Simulation summary

| Compound | System | Functional | Remark | Result |
|---|---|---|---|---|
| Ge(100)-(2×1) with mixed OH/H termination (one OH and one H on every dimer, all OH on a common side of the row) in which 0.8 OH/nm² have been swapped for Cl | reaction OH(surface) + HCl(g) → Cl(surface) + H2O(g), 1.28 nm² cell | HSE06//r2SCAN+rVV10 | r2SCAN+rVV10 missed its lab check on metals | cumulative average reaction energy up to this coverage, starting from zero -0.61 eV |
| β-Si3N4(10-10) with 4.5 NH2 and 4.5 NH per nm², after replacing 4.5 NH2 per nm² by F | reaction NH2(surface) + HF(g) → F(surface) + NH3(g), 1.32 nm² cell | rev-vdW-DF2//r2SCAN+rVV10 | not checked against measurements | cumulative average reaction energy up to this coverage, starting from zero -0.95 eV; mean ΔE_rxn from 3.0 nm⁻² up to this coverage -0.84 eV |
| initially bare Ru(10-10), after adsorbing 4.4 N per nm² | reaction 1/2 N2(g) → N(surface), 0.92 nm² cell | r2SCAN+rVV10 | this method missed its lab check; r2SCAN+rVV10's magnetism here may be an artefact | cumulative average reaction energy up to this coverage, starting from zero -0.83 eV; mean ΔE_rxn from 2.2 nm⁻² up to this coverage -0.87 eV |
| initially bare GaAs(110), after adsorbing 8.9 O per nm² | reaction 1/2 O2(g) → O(surface), 1.35 nm² cell | RPBE//r2SCAN+rVV10 | r2SCAN+rVV10 missed its lab check on metals; a rebuilt layer, which a real surface needn't reach | cumulative average reaction energy up to this coverage, starting from zero -2.11 eV; mean ΔE_rxn from 4.4 nm⁻² up to this coverage -2.07 eV |